Relaxed structures from a DFT study of SiHCl3 adsorbed on fluorinated bixbyite Y2O3(111), with 3.1 bridging F per nm²

They can include metastable forms and reference structures, such as a clean host or a free molecule. Learned potentials proposed many of the starting structures, and made any amorphous part.

A slab (Cl3F12HO66SiY48), relaxed in r2SCAN+rVV10 with the first 43 atoms held:
131
Lattice="14.9658 0 0 -7.4829 12.9608 0 0 0 30" pbc="T T F"
F 4.047 0.017 5.001
F 12.923 3.493 5
F 5.474 9.456 5.006
F 0.049 6.609 5.212
F -1.782 9.61 5.212
F 1.732 9.696 5.212
O 3.622 6.319 5.573
O -3.82 6.661 5.574
O 0.197 12.935 5.573
O 10.936 0.109 5.799
O 9.258 3.16 5.781
O 2.113 3.43 5.799
O 5.593 3.358 5.781
O 7.597 6.435 5.781
O 9.4 9.412 5.8
Y -1.974 5.538 6.064
Y 3.67 8.479 6.064
Y -1.698 11.896 6.064
Y 3.773 2.04 6.223
Y 7.346 2.067 6.154
Y 11.31 2.242 6.223
Y 9.499 5.325 6.154
Y 5.602 5.561 6.154
Y 7.366 8.671 6.223
Y 0 8.637 6.348
Y 1.764 5.469 6.401
Y -3.626 8.694 6.401
Y 1.86 11.75 6.401
Y 0.272 2.369 6.498
Y -5.563 11.536 6.499
Y 5.291 12.004 6.497
O 1.866 0.789 6.745
O 13.347 1.215 6.743
O 7.237 10.947 6.746
O 5.519 0.789 7.097
O 11.52 4.381 7.097
O -0.263 4.499 7.071
O 5.409 7.783 7.095
O 3.713 10.479 7.072
O -3.451 10.934 7.072
O -1.658 7.551 7.281
O 1.77 7.746 7.28
O -0.112 10.617 7.281
O 7.561 2.327 8.306
O 5.679 5.228 8.324
O 9.146 5.411 8.315
O 11.033 1.942 8.455
O 3.652 2.448 8.485
O 7.763 8.562 8.471
O 2.056 5.154 8.628
O -4.043 8.616 8.611
O 1.999 12.15 8.61
O 0.246 2.139 8.705
O -5.75 11.67 8.712
O 5.51 12.101 8.712
Y 2.115 0.937 9.087
Y 13.094 1.363 9.088
Y 7.239 10.653 9.091
Y 5.624 1.358 9.193
Y 10.978 4.204 9.196
Y 5.82 7.405 9.203
Y -0.003 4.325 9.275
Y -3.735 10.79 9.284
Y 3.74 10.805 9.289
Y 7.476 4.309 9.377
Y 9.138 1.222 9.463
Y 3.971 4.45 9.539
Y 1.88 7.307 9.503
Y 9.352 7.305 9.464
Y -2.072 7.701 9.494
Y 0.231 10.945 9.503
O -0.201 6.484 9.869
O 1.984 9.534 9.882
O -1.749 9.923 9.872
O 4.028 0.011 9.971
O 12.924 3.475 9.982
O 5.493 9.461 9.981
O 11.357 6.232 10.12
O 7.199 0.064 10.163
O 3.919 6.697 10.213
O 5.772 3.244 10.447
O 9.262 3.352 10.358
O 7.336 6.304 10.467
O 13.195 0.873 11.323
O 1.643 1.099 11.315
O 7.629 10.98 11.324
O 0.285 4.059 11.442
O -4.044 10.653 11.491
O 3.808 11.151 11.488
O 9.554 0.828 11.563
O 9.484 7.863 11.563
O 3.511 4.341 11.715
O 1.61 7.521 11.844
O -1.777 7.819 11.808
O 0.194 10.652 11.814
Y -0.189 6.209 12.119
Y 2.189 9.722 12.127
Y -1.956 10.014 12.117
Y -1.758 3.146 12.182
Y 5.65 9.85 12.186
Y -3.872 12.868 12.165
Y -7.481 12.959 12.249
Y -3.647 6.603 12.348
Y 0.093 12.894 12.382
Y 11.324 0.144 12.544
Y 1.934 3.087 12.539
Y 9.363 3.053 12.533
Y 3.462 6.516 12.478
Y 5.43 3.228 12.624
O 9.596 5.255 12.552
Y 7.844 6.592 12.552
Y 9.201 9.745 12.555
O 7.332 2.148 12.835
O -2.028 5.191 12.798
O 4.015 8.603 12.763
O -1.945 12.153 12.8
O 3.796 1.924 12.995
O 11.361 2.301 13.045
O 7.327 8.665 13.055
O 5.662 5.625 13.338
F -0.043 2.028 13.394
F 1.553 5.23 13.424
F 5.768 11.888 13.392
F -5.691 11.99 13.394
F -3.844 8.756 13.508
F 2.047 11.898 13.505
Cl 7.945 4.979 14.962
Si 5.665 5.61 14.979
Cl 3.592 6.401 15.281
Cl 5.132 3.674 15.603
H 6.15 6.641 15.897

A slab (Cl3F12HO66SiY48), relaxed in r2SCAN+rVV10 with the first 43 atoms held:
131
Lattice="14.9658 0 0 -7.4829 12.9608 0 0 0 30" pbc="T T F"
F 4.047 0.017 5.001
F 12.923 3.493 5
F 5.474 9.456 5.006
F 0.049 6.609 5.212
F -1.782 9.61 5.212
F 1.732 9.696 5.212
O 3.622 6.319 5.573
O -3.82 6.661 5.574
O 0.197 12.935 5.573
O 10.936 0.109 5.799
O 9.258 3.16 5.781
O 2.113 3.43 5.799
O 5.593 3.358 5.781
O 7.597 6.435 5.781
O 9.4 9.412 5.8
Y -1.974 5.538 6.064
Y 3.67 8.479 6.064
Y -1.698 11.896 6.064
Y 3.773 2.04 6.223
Y 7.346 2.067 6.154
Y 11.31 2.242 6.223
Y 9.499 5.325 6.154
Y 5.602 5.561 6.154
Y 7.366 8.671 6.223
Y 0 8.637 6.348
Y 1.764 5.469 6.401
Y -3.626 8.694 6.401
Y 1.86 11.75 6.401
Y 0.272 2.369 6.498
Y -5.563 11.536 6.499
Y 5.291 12.004 6.497
O 1.866 0.789 6.745
O 13.347 1.215 6.743
O 7.237 10.947 6.746
O 5.519 0.789 7.097
O 11.52 4.381 7.097
O -0.263 4.499 7.071
O 5.409 7.783 7.095
O 3.713 10.479 7.072
O -3.451 10.934 7.072
O -1.658 7.551 7.281
O 1.77 7.746 7.28
O -0.112 10.617 7.281
O 7.585 2.316 8.295
O 5.714 5.23 8.289
O 9.164 5.399 8.29
O 11.044 1.945 8.458
O 3.652 2.411 8.459
O 7.753 8.591 8.456
O 2.039 5.14 8.611
O -4.048 8.625 8.614
O 1.988 12.152 8.625
O 0.26 2.14 8.728
O -5.734 11.661 8.729
O 5.483 12.098 8.726
Y 2.116 0.928 9.079
Y 13.102 1.363 9.094
Y 7.224 10.659 9.099
Y 5.639 1.348 9.185
Y 10.996 4.205 9.184
Y 5.824 7.411 9.183
Y 0.014 4.341 9.325
Y 7.49 4.325 9.341
Y -3.714 10.77 9.319
Y 3.704 10.785 9.331
Y 9.151 1.237 9.44
Y 3.979 4.428 9.439
Y 9.321 7.303 9.442
Y 1.88 7.269 9.509
Y -2.129 7.663 9.48
Y 0.226 10.958 9.524
O -0.245 6.496 9.889
O 1.928 9.503 9.921
O -1.726 9.885 9.902
O 4.044 0.006 10.018
O 12.953 3.482 9.997
O 5.468 9.463 9.999
O 11.27 6.194 10.149
O 3.955 6.664 10.146
O 7.198 0.104 10.216
O 5.801 3.232 10.355
O 9.284 3.399 10.371
O 7.386 6.333 10.367
O 13.199 0.875 11.32
O 1.673 1.05 11.341
O 7.617 10.984 11.32
O 9.582 0.86 11.535
O 3.464 4.23 11.523
O 9.439 7.865 11.526
O 0.301 4.177 11.568
O -3.934 10.674 11.59
O 3.713 11.106 11.556
O -1.953 7.785 11.727
O 1.691 7.343 11.756
O 0.179 10.785 11.811
Y -1.734 3.19 12.205
Y -0.268 6.356 12.176
Y 2.079 9.527 12.198
Y 5.577 9.844 12.206
Y -1.861 9.871 12.168
Y -3.978 12.916 12.153
Y 7.459 12.948 12.259
Y 7.756 0.014 12.407
Y 3.66 6.381 12.394
Y -3.787 6.587 12.385
Y 11.342 0.15 12.549
Y 9.389 3.098 12.522
Y 5.481 3.325 12.496
Y 7.618 6.588 12.517
Y 9.179 9.711 12.543
Y 1.986 3.116 12.565
O -2.108 5.218 12.793
O 3.99 8.529 12.803
O 7.386 2.199 12.851
O 9.366 5.286 12.881
O 5.723 5.481 12.866
O 3.862 1.922 12.992
O 11.374 2.323 13.037
O 7.28 8.694 13.052
O -1.993 12.096 13.3
F -0.034 2.023 13.386
F 5.746 11.896 13.399
F -5.723 11.978 13.38
F -3.969 8.651 13.562
F 2.066 12.171 13.614
F 2.152 5.092 13.664
Cl -0.022 8.607 14.043
Si -1.989 12.018 14.911
H -1.951 10.629 15.393
Cl 7.174 0.024 15.59
Cl -3.641 12.897 15.729

A slab (Cl3F12HO66SiY48), relaxed in r2SCAN+rVV10 with the first 43 atoms held:
131
Lattice="14.9658 0 0 -7.4829 12.9608 0 0 0 30" pbc="T T F"
F 4.047 0.017 5.001
F 12.923 3.493 5
F 5.474 9.456 5.006
F 0.049 6.609 5.212
F -1.782 9.61 5.212
F 1.732 9.696 5.212
O 3.622 6.319 5.573
O -3.82 6.661 5.574
O 0.197 12.935 5.573
O 10.936 0.109 5.799
O 9.258 3.16 5.781
O 2.113 3.43 5.799
O 5.593 3.358 5.781
O 7.597 6.435 5.781
O 9.4 9.412 5.8
Y -1.974 5.538 6.064
Y 3.67 8.479 6.064
Y -1.698 11.896 6.064
Y 3.773 2.04 6.223
Y 7.346 2.067 6.154
Y 11.31 2.242 6.223
Y 9.499 5.325 6.154
Y 5.602 5.561 6.154
Y 7.366 8.671 6.223
Y 0 8.637 6.348
Y 1.764 5.469 6.401
Y -3.626 8.694 6.401
Y 1.86 11.75 6.401
Y 0.272 2.369 6.498
Y -5.563 11.536 6.499
Y 5.291 12.004 6.497
O 1.866 0.789 6.745
O 13.347 1.215 6.743
O 7.237 10.947 6.746
O 5.519 0.789 7.097
O 11.52 4.381 7.097
O -0.263 4.499 7.071
O 5.409 7.783 7.095
O 3.713 10.479 7.072
O -3.451 10.934 7.072
O -1.658 7.551 7.281
O 1.77 7.746 7.28
O -0.112 10.617 7.281
O 7.592 2.304 8.321
O 5.7 5.219 8.312
O 9.165 5.386 8.306
O 11.02 1.936 8.479
O 3.664 2.436 8.472
O 7.763 8.582 8.457
O 2.044 5.151 8.612
O -4.043 8.611 8.61
O 1.991 12.156 8.625
O 0.251 2.142 8.711
O -5.752 11.675 8.714
O 5.504 12.101 8.707
Y 2.119 0.936 9.095
Y 13.096 1.359 9.087
Y 7.235 10.657 9.091
Y 5.637 1.339 9.203
Y 10.974 4.189 9.192
Y 5.829 7.407 9.192
Y 0.005 4.328 9.283
Y -3.744 10.793 9.291
Y 3.736 10.797 9.282
Y 7.487 4.316 9.374
Y 9.129 1.213 9.521
Y 3.965 4.439 9.469
Y 1.858 7.305 9.501
Y 9.333 7.3 9.462
Y -2.114 7.68 9.505
Y 0.217 10.918 9.493
O -0.233 6.484 9.874
O 1.975 9.532 9.871
O -1.768 9.901 9.879
O 4.029 0.02 9.989
O 12.94 3.481 9.966
O 5.487 9.458 9.988
O 3.905 6.709 10.143
O 7.205 0.032 10.192
O 11.303 6.197 10.168
O 5.819 3.214 10.449
O 9.264 3.378 10.437
O 7.411 6.342 10.364
O 13.186 0.867 11.317
O 1.636 1.107 11.322
O 7.609 10.989 11.324
O 0.274 4.128 11.487
O -4.069 10.674 11.493
O 3.801 11.172 11.464
O 3.414 4.292 11.571
O 9.465 7.855 11.561
O 9.469 0.861 11.681
O 1.609 7.501 11.816
O -1.844 7.794 11.817
O 0.164 10.575 11.823
Y -0.21 6.251 12.12
Y 2.193 9.679 12.123
Y -2.026 9.985 12.128
Y -1.732 3.17 12.161
Y 5.631 9.868 12.188
Y -3.863 12.918 12.198
Y -0.001 0 12.252
Y 3.601 6.487 12.372
Y -3.737 6.588 12.388
Y 0.117 12.7 12.419
Y 11.318 0.139 12.544
Y 7.636 6.593 12.524
Y 9.179 9.734 12.544
Y 1.922 3.092 12.554
Y 9.433 3.082 12.613
Y 5.329 3.471 12.564
O 5.639 5.65 12.688
O -2.074 5.197 12.798
O 4.003 8.604 12.806
O -1.955 12.124 12.797
O 9.409 5.272 12.859
O 3.778 1.997 13.03
O 11.391 2.33 12.977
O 7.29 8.696 13.047
O 7.217 2.085 13.154
F -0.061 2.036 13.39
F 5.741 11.909 13.398
F -5.696 12.003 13.39
F 1.808 5.25 13.51
F -3.854 8.767 13.507
F 2.094 11.733 13.454
H 7.762 0.346 14.629
Si 7.253 1.776 14.784
Cl 6.466 3.919 15.141
Cl 9.173 2.365 15.509
Cl 5.76 1.078 16.052

A slab (Cl3F12HO66SiY48), relaxed in r2SCAN+rVV10 with the first 43 atoms held:
131
Lattice="14.9658 0 0 -7.4829 12.9608 0 0 0 30" pbc="T T F"
F 4.047 0.017 5.001
F 12.923 3.493 5
F 5.474 9.456 5.006
F 0.049 6.609 5.212
F -1.782 9.61 5.212
F 1.732 9.696 5.212
O 3.622 6.319 5.573
O -3.82 6.661 5.574
O 0.197 12.935 5.573
O 10.936 0.109 5.799
O 9.258 3.16 5.781
O 2.113 3.43 5.799
O 5.593 3.358 5.781
O 7.597 6.435 5.781
O 9.4 9.412 5.8
Y -1.974 5.538 6.064
Y 3.67 8.479 6.064
Y -1.698 11.896 6.064
Y 3.773 2.04 6.223
Y 7.346 2.067 6.154
Y 11.31 2.242 6.223
Y 9.499 5.325 6.154
Y 5.602 5.561 6.154
Y 7.366 8.671 6.223
Y 0 8.637 6.348
Y 1.764 5.469 6.401
Y -3.626 8.694 6.401
Y 1.86 11.75 6.401
Y 0.272 2.369 6.498
Y -5.563 11.536 6.499
Y 5.291 12.004 6.497
O 1.866 0.789 6.745
O 13.347 1.215 6.743
O 7.237 10.947 6.746
O 5.519 0.789 7.097
O 11.52 4.381 7.097
O -0.263 4.499 7.071
O 5.409 7.783 7.095
O 3.713 10.479 7.072
O -3.451 10.934 7.072
O -1.658 7.551 7.281
O 1.77 7.746 7.28
O -0.112 10.617 7.281
O 7.579 2.321 8.291
O 5.698 5.23 8.295
O 9.156 5.393 8.29
O 11.048 1.946 8.457
O 3.648 2.42 8.459
O 7.747 8.588 8.458
O 2.048 5.159 8.624
O -4.049 8.621 8.612
O 2.012 12.15 8.614
O 0.256 2.158 8.726
O -5.756 11.66 8.729
O 5.485 12.092 8.728
Y 2.116 0.928 9.095
Y 13.104 1.37 9.098
Y 7.231 10.66 9.079
Y 5.629 1.331 9.184
Y 10.991 4.208 9.184
Y 5.833 7.399 9.183
Y 7.485 4.308 9.341
Y 0.006 4.356 9.331
Y -3.728 10.773 9.326
Y 3.703 10.789 9.318
Y 9.149 1.233 9.442
Y 3.981 4.413 9.44
Y 9.33 7.297 9.439
Y 1.896 7.282 9.524
Y -2.126 7.694 9.509
Y 0.22 10.969 9.481
O -0.215 6.535 9.921
O 1.943 9.508 9.902
O -1.732 9.92 9.889
O 12.947 3.489 9.999
O 5.468 9.452 10.018
O -3.458 12.958 9.998
O 7.214 0.099 10.149
O 11.278 6.199 10.147
O 3.976 6.671 10.215
O 5.786 3.217 10.371
O 9.276 3.394 10.367
O 7.383 6.317 10.355
O 13.189 0.868 11.319
O 1.644 1.088 11.321
O 7.559 10.982 11.341
O 9.577 0.849 11.526
O 3.439 4.229 11.535
O 9.417 7.842 11.523
O 0.281 4.187 11.556
O -4.014 10.607 11.569
O 3.73 11.026 11.59
O 0.238 10.756 11.727
O 1.771 7.409 11.81
O -1.967 7.82 11.757
Y -1.744 3.204 12.206
Y -0.27 6.392 12.198
Y 1.999 9.632 12.168
Y 5.694 9.943 12.153
Y -1.842 10.01 12.176
Y -3.851 12.863 12.206
Y 0.003 0.022 12.259
Y 3.619 6.232 12.406
Y -3.785 6.596 12.394
Y 0.117 12.943 12.386
Y 11.306 0.151 12.543
Y 1.944 3.059 12.549
Y 9.381 3.065 12.518
Y 5.473 3.276 12.522
Y 7.624 6.547 12.496
Y 9.191 9.678 12.565
O -2.089 5.236 12.803
O -1.908 12.172 12.794
O 7.38 2.201 12.882
O 9.37 5.26 12.866
O 5.696 5.461 12.851
O 3.809 1.945 13.038
O 7.218 8.651 12.992
O 11.374 2.304 13.052
O 3.99 8.634 13.301
F -0.052 2.032 13.398
F 5.755 11.924 13.38
F -5.712 11.974 13.386
F 2.025 5.083 13.612
F 1.996 12.068 13.562
F -4.146 8.547 13.665
Cl -0.014 8.672 14.043
Si 3.92 8.669 14.911
H 2.697 9.328 15.393
Cl 3.921 6.731 15.589
Cl 5.506 9.663 15.729
